Task: estimate the r2SCAN+D3(BJ) result for germanium-site vanadium in orthorhombic CuGeO3 (Pmma) (sublattice concentration 1/8) (remark: not the ground state).
Answer: total spin magnetic moment of the cell 7 μ_B and largest atomic spin magnetic moment 0.710 μ_B

Task: estimate the BEEF-vdW result for Pt substituting for Ge in GeBi2Te4 (R-3m) (1 in 4) (remark: doubtful).
Answer: total spin magnetic moment of the cell 0.136 μ_B and largest atomic spin magnetic moment 0.036 μ_B

Q: What does SOGGA give for the point defect Zn_Bi in mullite-type Al4Bi2O9 (sublattice concentration 1/4)?
A: The total spin magnetic moment of the cell is 0.965 μ_B and the largest atomic spin magnetic moment is 0.144 μ_B.

Q: What does AM05 give for Rh substituting for Co in HfCo4Ag (F-43m) (1 in 16) (remark: doubtful)?
A: The total spin magnetic moment of the cell is 18.5 μ_B.

Q: What does AM05 give for a neutral Li interstitial in Ba3Ti2MnO9 (P-3m1) (45-atom cell)?
A: The total spin magnetic moment of the cell is 9.986 μ_B and the largest atomic spin magnetic moment is 3.451 μ_B.

Task: estimate the PBEsol result for K substituting for Sr in CsSrCO3F (Amm2) (1 in 4) (remark: doubtful: it relaxed to a cell whose proportions differ from the given one's by over 8%).
Answer: total spin magnetic moment of the cell 0.999 μ_B and largest atomic spin magnetic moment 0.101 μ_B

Q: What does rVV10 give for the neutral point defect Li_i in BFS (Amm2) (supercell size: 24 atoms) (remark: doubtful)?
A: The total spin magnetic moment of the cell is 0.084 μ_B and the largest atomic spin magnetic moment is 0.005 μ_B.

Q: What does PBEsol give for the neutral point defect v_Cs in CrCs2H6Mg (P-3m1) (supercell size: 30 atoms)?
A: The total spin magnetic moment of the cell is 7 μ_B and the largest atomic spin magnetic moment is 2.236 μ_B.

Q: What does EV93 give for a neutral F vacancy (5-fold site) in Rb2CuF5 (P4/mmm) (32-atom cell)?
A: The total spin magnetic moment of the cell is 0.993 μ_B and the largest atomic spin magnetic moment is 0.990 μ_B.

Q: What does PBEsol give for the point defect P_C (site 2 of 2) in C2LiO2 (C2/m) (sublattice concentration 1/20)?
A: The total spin magnetic moment of the cell is 1 μ_B and the largest atomic spin magnetic moment is 0.127 μ_B.

Task: estimate the BEEF-vdW result for the neutral point defect v_Se in Cl2Co3O10Se4 (C2/m) (supercell size: 38 atoms).
Answer: total spin magnetic moment of the cell 18 μ_B and largest atomic spin magnetic moment 2.732 μ_B

Task: estimate the PBEsol result for the point defect Si_P in GeMg3P4Rb2 (C222) (sublattice concentration 1/16).
Answer: total spin magnetic moment of the cell 1 μ_B and largest atomic spin magnetic moment 0.253 μ_B